{"formula": "clean (111) surface of iridium", "case": "surface Ir atom (bonded to 9 Ir, and to 2 O of the adsorbate; 0.1 Å above the adsorbate-free surface's top heavy atom) beside the adsorbed product of the step O2 → O* + O* (O2 dissociates at its O-O bond), adsorbate coverage of 0.98 per nm²", "xc": "PBEsol ΔSCF on r²SCAN+rVV10 geometries", "remark": "the product may have lower forms", "core-level Ir 4f7/2 binding energy (from the Fermi level, calibrated to one measured line) [eV]": 60.83, "core-level Ir 4f7/2 binding-energy shift (relative to the substrate's own line) [eV]": 0.03}